Simulation summary

| Formula | Symmetry | Method | net magnetic moment μ [μB/atom] |
|---|---|---|---|
| NiSbO(PO<sub>4</sub>)<sub>2</sub> | Pnma | r2SCAN+U | 0.00 |
| K<sub>2</sub>MoBr<sub>4</sub>F<sub>2</sub> | Fmmm | r2SCAN+U+rVV10 | 0.00 |
| GdScO<sub>3</sub> | Imma | DFT (r2SCAN) | 0.00 |
| FePd<sub>8</sub>Au<sub>2</sub> | C2/m | DFT (r2SCAN) | 0.52 |